Computed values

formula; space group; method; remark; ΔH_mix relative to Sr3PbO (Pm-3m) and Ca3PbO (Pm-3m) [meV/atom]
Sr2CaPbO; P4/mmm; PW91; doubtful: it includes the strain energy of another functional's geometry; 18.50